Calculated properties

Bi2Se2Te (R3m), sheet, 1 layer / PBEsol+D3 (remark: doubtful) / IP: 5.4 eV